CaMn2P2 (P-3m1) | Boltzmann equation in r2SCAN (remark: without scattering by spins) | highest-to-lowest directional ratio of lattice thermal conductivity κ_l at room temperature obtained by solving the BTE with r2SCAN force constants 1.15 | lowest directional κ_L at room temperature (r2SCAN, phonon BTE) 9.42 W/(m·K) | average κ_L (r2SCAN, 300 K) 10.3 W/(m·K)
α-zinc pyrovanadate | HSE | optical dielectric constant 3.68 | frequency of the lowest Γ-point optical mode 78 cm⁻¹ | max. Gamma-point phonon frequency (incl. LO/TO splitting) 1041 cm⁻¹
(210) Ag8 Nd1 Zn4 surface (#139) | r²SCAN | surface energy γ 1.10 J/m^2
Zr2AsTe2 (R-3m), spin-orbit: if heavy | the Boltzmann equation for a metal (r2SCAN, scaled by Ziman's formula, with PBEsol's spin-orbit correction) | phonon contribution to the resistivity at 77 K from Ziman's formula with the r2SCAN functional and any spin-orbit coupling (SOC) correction 9.30 μΩ cm
N6 W5 (#193) | HSE | ΔH_f -0.23 eV per atom
Gd₂W₃O₁₂ (gadolinium tungstate) (#60) | HSE06, on the structure from r2SCAN, of the electrons alone, at long wavelengths | birefringence δ 0.019 | real part of the refractive index 1.609
Al2 As1 Sb1 (#115) | r2SCAN+rVV10 | aa component of the lattice thermal conductivity tensor at room temperature (BTE with r2SCAN force constants) 54.32 W/(m·K) | b-axis lattice thermal conductivity at room temperature from the Boltzmann transport equation with r2SCAN 54.32 W/(m·K) | lattice thermal conductivity along [001] at room temperature obtained by solving the BTE with r2SCAN force constants 44.38 W/(m·K) | phonon mean free path at 50% cumulative lattice thermal conductivity at room temperature (BTE, r2SCAN) 273.9 nm | lattice contribution to the thermal conductivity at room temperature (directional average, single isotope per element, r2SCAN + BTE) 52.18 W/(m·K) | four-phonon contribution to the total scattering rate of heat-carrying phonons at room temperature (BTE, r2SCAN) 17.0 %
Cu1 Ge1 P3 Si1 (#8) | HSE | calculated lowest direct bandgap 0.42 eV | ρ 3.83 g/cm³ | formation energy ΔE_cp relative to the most competing phases 8 meV per atom
Cd1 Sc2 Zr1 (#123) | r2SCAN, for the best-conducting or the mean polarisation (remark: above a zero of ε1 at 2.98 eV that is too damped to count) | lowest plasmon energy for the most conductive or the average polarisation 13.47 eV
As2 Ba2 Ge1 (#14) | HSE06 with spin-orbit coupling where it matters, at 300 K | electron density-of-states effective mass (HSE06) 1.70 m_0
Rh7 Sn1 (#123) | r²SCAN | ΔH_f -0.12 eV per atom
Ca2 Nd1 O6 Ta1 (#4), temperature: 300 | Boltzmann equation in r2SCAN | average κ_L (r2SCAN, 300 K) 2.05 W/(m·K) | lowest directional κ_L at room temperature (r2SCAN, phonon BTE) 1.97 W/(m·K) | highest-to-lowest directional ratio of lattice thermal conductivity κ_l at room temperature obtained by solving the BTE with r2SCAN force constants 1.10 | average phonon linewidth-to-frequency ratio at room temperature from the Boltzmann transport equation with r2SCAN 3.96 % | off-diagonal share of the lattice thermal conductivity at room temperature from r2SCAN Boltzmann transport 27.09 %